CH3CH(CH3)OH* → CH3C(CH3)OH* + H* on ethylbenzene-precovered Ru(0001) (1.3 molecules/nm²) (1.59 nm² cell, PhEt: ethylbenzene) was studied in harmonic transition-state theory on RPBE//rev-vdW-DF2 (remark: may be too fast, as any rise to the separated fragments isn't counted; the reactant is unbound in this method, so this means little), where its log10(kf/s⁻¹) at 200 °C equals 1.9, its log10(kf/s⁻¹) at 300 °C equals 3.7 and its log10(kf/s⁻¹) at 400 °C equals 5.0.
Within harmonic transition-state theory on r²SCAN+rVV10//rev-vdW-DF2, the reaction (EtCp)* → cyclo[C(CHCH3)CHCHCHCH]* + H* on Al-terminated NiAl(100) (remark: the same calculation in rev-vdW-DF2 missed its lab check on barriers) is found to have a log10(kf/s⁻¹) at 200 °C of 4.8, a log10(kf/s⁻¹) at 300 °C of 6.3, a log10(kf/s⁻¹) at 400 °C of 7.3 and a log10 of the reverse reaction rate per site in s⁻¹ at unit coverages and 300 °C of 2.0.
the reaction Si2H6* → 2 SiH3* on Ni-terminated δ-Ni2Si(100) (axes b < a < c) precovered with 13.4 Si per nm² (1.05 nm² cell) was studied in harmonic transition-state theory on rev-vdW-DF2 (remark: this method missed its lab check on clean surfaces' barriers), where its log10(kf/s⁻¹) at 200 °C equals -1.1, its log10(kf/s⁻¹) at 300 °C equals 1.2, its log10(kf/s⁻¹) at 400 °C equals 2.8 and its log10 of the reactive sticking coefficient at 300 °C equals -10.2.
Within harmonic transition-state theory on RPBE//rev-vdW-DF2, the reaction IrCp(CO)2* → IrCp(CO)* + CO* on Ir(211) precovered with 1.6 (Cp) per nm² (1.82 nm² cell) (remark: may be too fast, as any rise to the separated fragments isn't counted) is found to have a log10(kf/s⁻¹) at 200 °C of 12.9, a log10(kf/s⁻¹) at 300 °C of 12.9, a log10(kf/s⁻¹) at 400 °C of 12.9 and a decadic logarithm of the reactive sticking coefficient at 300 °C in the absence of blocking by the layer of 0.0.
the CH2NN* fragmentation step giving CH2* + N2* on an Pt(111) slab was studied in harmonic transition-state theory on rev-vdW-DF2 (remark: this method missed its lab check on barriers), where its log10(kf/s⁻¹) at 200 °C equals 9.4, its log10(kf/s⁻¹) at 300 °C equals 10.2, its log10(kf/s⁻¹) at 400 °C equals 10.8 and its log10 of the reverse reaction rate per site in s⁻¹ at unit coverages and 300 °C equals 1.4.
Within harmonic transition-state theory on r²SCAN+rVV10//rev-vdW-DF2, F transfer from adsorbed NiF2 to the Ni/Si-terminated NiSi(010) surface (unit cell with b < a < c) to give NiF* and F* (remark: the same calculation in rev-vdW-DF2 missed its lab check on barriers) is found to have a log10(kf/s⁻¹) at 200 °C of 11.6, a log10(kf/s⁻¹) at 300 °C of 11.8, a log10(kf/s⁻¹) at 400 °C of 12.0 and a log10 of the reverse reaction rate per site in s⁻¹ at unit coverages and 300 °C of -2.9.
Within harmonic transition-state theory on optB88-vdW//rev-vdW-DF2, SiCl4(ads) → SiCl3(ads) + Cl(ads) on MoSi2(112) (tetragonal, Si termination, Br precoverage 6.5 nm⁻²) (1.24 nm² cell) (remark: the same calculation in rev-vdW-DF2 missed its lab check on clean surfaces' barriers; the surface itself rearranges; the layer has a lower arrangement that the search missed; the layer rearranges into a higher form than its reference, and a lower one may exist; may be too fast, as any rise to the separated fragments isn't counted) is found to have a log10(kf/s⁻¹) at 200 °C of -7.5, a log10(kf/s⁻¹) at 300 °C of -4.2 and a log10(kf/s⁻¹) at 400 °C of -1.8.
Within harmonic transition-state theory on RPBE//rev-vdW-DF2, the reaction Co(iPr-amd)2* → Co(iPr-amd)* + iPr-amd* on Co/Si-terminated CoSi2(110) (iPr-amd: N,N'-diisopropylacetamidinate) (remark: the surface itself rearranges; may be bound too weakly, as this method favours another spin; DFT didn't follow the whole path; further bonds break past the saddle; the reactant is unbound in this method, so this means little) is found to have a log10(kf/s⁻¹) at 200 °C of 8.2, a log10(kf/s⁻¹) at 300 °C of 9.0 and a log10(kf/s⁻¹) at 400 °C of 9.6.
surface reaction Rh(CF3C(O)CC(CF3)O)(CO)2* = Rh(CO)2* + CF3C(O)CC(CF3)O* at Rh(211) was studied in harmonic transition-state theory on r²SCAN+rVV10//rev-vdW-DF2 (remark: the same calculation in rev-vdW-DF2 missed its lab check on barriers; the barrier may be too low, as DFT didn't follow the whole path; the slab's lower magnetic state isn't used), where its log10(kf/s⁻¹) at 200 °C equals 5.8, its log10(kf/s⁻¹) at 300 °C equals 7.1, its log10(kf/s⁻¹) at 400 °C equals 8.0 and its log10 of the reverse reaction rate per site in s⁻¹ at unit coverages and 300 °C equals 5.2.
Within harmonic transition-state theory on optB88-vdW//rev-vdW-DF2, the reaction Ta(CH3)3Cl2* → Ta(CH2)(CH3)2Cl2* + H* on Al-terminated Al3Ta(110) precovered with 17.2 H per nm² (1.4 nm² cell) (remark: the same calculation in rev-vdW-DF2 missed its lab check on clean surfaces' barriers; the surface itself rearranges; the layer rearranges into a higher form than its reference, and a lower one may exist; the search may have missed a lower arrangement of the layer; may include a further rebuilding of the surface; a lower path may have been missed; may be too fast, as any rise to the separated fragments isn't counted) is found to have a log10(kf/s⁻¹) at 200 °C of -2.8, a log10(kf/s⁻¹) at 300 °C of -0.3, a log10(kf/s⁻¹) at 400 °C of 1.4 and a decadic logarithm of the reactive sticking coefficient at 300 °C in the absence of blocking by the layer of -12.7.
Within harmonic transition-state theory on r²SCAN+rVV10//rev-vdW-DF2, the reaction CoO(iPr-amd)* → Co(iPr-amd)* + O* on Co(0001) (iPr-amd: N,N'-diisopropylacetamidinate) (remark: the same calculation in rev-vdW-DF2 missed its lab check on barriers; the barrier may be far too high, as the path may not begin at the reactant's lowest pose) is found to have a log10(kf/s⁻¹) at 200 °C of 5.5, a log10(kf/s⁻¹) at 300 °C of 7.0, a log10(kf/s⁻¹) at 400 °C of 8.0 and a log10 of the reverse reaction rate per site in s⁻¹ at unit coverages and 300 °C of 11.5.
the reaction AlH2(N(CH3)2)* → AlH2* + N(CH3)2* on Al/Cu-terminated θ-CuAl2(101) was studied in harmonic transition-state theory on RPBE//rev-vdW-DF2, where its log10(kf/s⁻¹) at 200 °C equals 7.2, its log10(kf/s⁻¹) at 300 °C equals 8.4, its log10(kf/s⁻¹) at 400 °C equals 9.1, its log10 of the reverse reaction rate per site in s⁻¹ at unit coverages and 300 °C equals 10.2 and its log10 of the reactive sticking coefficient at 300 °C equals -0.9.
Ru(CO)4* → Ru(CO)3* + CO* on Al-terminated RuAl(100) with 5.6 CH3 nm⁻² preadsorbed (1.07 nm² cell) was studied in harmonic transition-state theory on r²SCAN+rVV10//rev-vdW-DF2 (remark: the same calculation in rev-vdW-DF2 missed its lab check on clean surfaces' barriers; the layer rearranges into a higher form than its reference, and a lower one may exist; may be too fast, as any rise to the separated fragments isn't counted), where its log10(kf/s⁻¹) at 200 °C equals 11.8, its log10(kf/s⁻¹) at 300 °C equals 11.9, its log10(kf/s⁻¹) at 400 °C equals 12.1 and its decadic logarithm of the reactive sticking coefficient at 300 °C in the absence of blocking by the layer equals 0.0.
Within harmonic transition-state theory on rev-vdW-DF2, the reaction Al(C2H5)2I* → Al(C2H5)2* + I* on Al/Cu-terminated η2-CuAl(001) (axes b < c < a) (remark: this method missed its lab check on barriers; the saddle has no imaginary mode on a rigid slab) is found to have a log10(kf/s⁻¹) at 200 °C of 8.7, a log10(kf/s⁻¹) at 300 °C of 9.5, a log10(kf/s⁻¹) at 400 °C of 10.0, a log10 of the reverse reaction rate per site in s⁻¹ at unit coverages and 300 °C of 9.7 and a log10 of the reactive sticking coefficient at 300 °C of 0.0.
Within harmonic transition-state theory on rev-vdW-DF2, dissociation of adsorbed Si2H6 into 2 adsorbed SiH3 on Mo(321) at a F precoverage of 10.8 nm⁻² (1.11 nm² cell) (remark: this method missed its lab check on clean surfaces' barriers; an adsorbate has partly split; an adsorbed state may be short-lived; it may split as it lands; the layer rearranges into a higher form than its reference, and a lower one may exist; the barrier may be too low, as DFT didn't follow the whole path) is found to have a log10(kf/s⁻¹) at 200 °C of 5.2, a log10(kf/s⁻¹) at 300 °C of 6.5 and a log10(kf/s⁻¹) at 400 °C of 7.5.
SiHCl3(ads) → SiCl3(ads) + H(ads) on TaSi2(10-12) (Si termination, Ta precoverage 17.7 nm⁻²) (1.53 nm² cell) was studied in harmonic transition-state theory on optB88-vdW//rev-vdW-DF2 (remark: the same calculation in rev-vdW-DF2 missed its lab check on clean surfaces' barriers; an adsorbed state may be short-lived; it may split as it lands; the layer has a lower arrangement that the search missed; the surface itself rearranges; the path may rise further; only an estimate, as no saddle converged; may be too fast, as any rise to the separated fragments isn't counted), where its log10(kf/s⁻¹) at 200 °C equals 8.9, its log10(kf/s⁻¹) at 300 °C equals 9.4 and its log10(kf/s⁻¹) at 400 °C equals 9.9.